DFT results

HSE06 ΔSCF on r²SCAN+rVV10 geometries predicts that a surface O atom (bonded to 3 Hf, and to Hf of the adsorbate; 1.0 Å below the adsorbate-free surface's top heavy atom) beside the adsorbed product of the step (O)2Hf(C5H5)(NMe2)* + H2O → (O)2Hf(C5H5)(OH)* + HNMe2 (earlier: HfCp(NMe2)3 binds at O-H and loses NMe2 as HNMe2, then the grafted group loses NMe2 as HNMe2 to another O-H) on hydroxylated monoclinic HfO2(-111) surface (2.3 terminal OH/nm², 2.3 bridging OH/nm²) (surface coverage 0.76 nm⁻²) (remark: its lab check passed, but had no case like this; the product may have lower forms) has a core-level O 1s binding energy (from the vacuum level of the adsorbate-free surface, calibrated to one measured line) of 535.40 eV and a core-level O 1s binding-energy shift (relative to the substrate's own line) of 0.21 eV.
HSE06 ΔSCF on r²SCAN+rVV10 geometries gives a surface O atom (bonded to H and 2 Al; 2.4 Å below the surface's top heavy atom; one of 3 alike) of amorphous Al2O3 surface with OH at an areal density of 7.2 nm⁻² (remark: one small patch, and a learned potential made the glass; the surface is metastable, as it has a lower form) a core-level O 1s binding energy (from the vacuum level, calibrated to one measured line) of 537.49 eV and a core-level O 1s binding-energy shift (relative to the substrate's own line) of 1.50 eV.
HSE06 ΔSCF on r²SCAN+rVV10 geometries predicts that a surface O atom (bonded to H and Si, and to Hf of the adsorbate; 0.4 Å below the adsorbate-free surface's top heavy atom) beside intact adsorbed HfF4 on amorphous SiO2 surface with OH at an areal density of 4.1 nm⁻² (surface coverage 0.69 nm⁻²) (remark: its lab check passed, but had no case like this; one small patch, and a learned potential made the glass; the surface is metastable, as it has a lower form) has a core-level O 1s binding energy (from the vacuum level of the adsorbate-free surface, calibrated to one measured line) of 539.74 eV and a core-level O 1s binding-energy shift (relative to the substrate's own line) of 1.57 eV.
r²SCAN ΔSCF on r²SCAN+rVV10 geometries predicts that an O atom (bonded to N, and to Cu of the surface; one of 2 alike) of intact adsorbed NO2 on uncovered (111) face of copper (surface coverage 1.14 nm⁻²) has a core-level O 1s binding energy (from the Fermi level, calibrated to one measured line) of 531.57 eV.
HSE06 ΔSCF on r²SCAN+rVV10 geometries gives an O atom (in C4H10AlO; bonded to C and Al) of reacted AlMe2(OiPr) (split into C4H10AlClO (with Cl from the slab, with no bond to the surface) and CH3 (on Si)) on Si(100)-(2×1):Cl with Cl–Si–Si–Cl dimers (surface coverage 0.85 nm⁻²) (remark: its lab check passed, but had no case like this; other products may be lower) a core-level O 1s binding energy (from the vacuum level of the adsorbate-free surface, calibrated to one measured line) of 536.22 eV.
RPBE ΔSCF on r²SCAN+rVV10 geometries predicts that a surface O atom (bonded to H and Ir, and to Si of the adsorbate; donating an H bond to Cl; 1.0 Å above the adsorbate-free surface's top heavy atom) beside reacted SiHCl3 (split into Cl2Si (on Ir and O), H (on O) and Cl (on Ir)) on Ir(111)-(2×2) with 0.25 ML of O in fcc sites (surface coverage 0.98 nm⁻²) (remark: its lab check passed, but had no case like this; other products may be lower) has a core-level O 1s binding energy (from the Fermi level, calibrated to one measured line) of 531.57 eV.
HSE06 ΔSCF on r²SCAN+rVV10 geometries predicts that an O atom (bonded to C and Sb; one of 3 alike) of gaseous triethoxoantimony (Sb(OEt)3) (gas phase, single molecule) (remark: its lab check passed, but lacked some of these elements) has a core-level O 1s binding energy (from the vacuum level, calibrated to one measured line) of 536.93 eV and a core-level O 1s binding-energy shift (relative to O bonded to 2 H in gaseous H2O) of -2.97 eV.
PBEsol ΔSCF on r²SCAN+rVV10 geometries predicts that an O atom (in C2H5O3Zn; bonded to O and C) of the adsorbed product of the step O-ZnEt* + O3 → O-Zn(CH2CH2-OOOH)* (earlier: ZnEt2 binds at O-H and loses Et as C2H6) on hydroxylated wurtzite ZnO(0001), with 5.6 bridging OH per nm² (coverage 0.92 per nm²) (remark: its lab check passed, but had no case like this; the slab has an unscreened polarization field; the slab's own field lowers the top's lines by roughly 0.2 eV against the substrate's; the product may have lower forms; less sure, as electrons probably drifted into a level that the hole pulls down) has a core-level O 1s binding energy (from the vacuum level of the adsorbate-free surface, calibrated to one measured line) of 537.12 eV and a core-level O 1s binding-energy shift (relative to the substrate's own line) of 3.60 eV.